| Formula | Symmetry | Case | Method | Result |
|---|---|---|---|---|
| MgCd4O5 | I4/m | holes | HSE06+SOC | Seebeck coefficient at 900 K (doping 1e+18 per cm³) 826 μV/K; Seebeck coefficient at 900 K (doping 1e+19 per cm³) 640 μV/K; Seebeck coefficient at 900 K (doping 1e+20 per cm³) 442 μV/K; Seebeck coefficient at 900 K (doping 1e+21 per cm³) 244 μV/K |
| Zr3O3N2 | Cm | electrons | r2SCAN+SOC | Seebeck coefficient at 900 K (doping 1e+18 per cm³) -735 μV/K; Seebeck coefficient at 900 K (doping 1e+19 per cm³) -537 μV/K; Seebeck coefficient at 900 K (doping 1e+20 per cm³) -340 μV/K; Seebeck coefficient at 900 K (doping 1e+21 per cm³) -159 μV/K |
| chalcopyrite zinc germanium dinitride | - | electrons | r2SCAN+SOC | Seebeck coefficient at 900 K (doping 1e+18 per cm³) -428 μV/K; Seebeck coefficient at 900 K (doping 1e+19 per cm³) -237 μV/K; Seebeck coefficient at 900 K (doping 1e+20 per cm³) -87 μV/K |
| strontium metavanadate | C2/c | electrons | HSE06+SOC | Seebeck coefficient at 900 K (doping 1e+18 per cm³) -837 μV/K; Seebeck coefficient at 900 K (doping 1e+19 per cm³) -638 μV/K; Seebeck coefficient at 900 K (doping 1e+20 per cm³) -440 μV/K; Seebeck coefficient at 900 K (doping 1e+21 per cm³) -244 μV/K |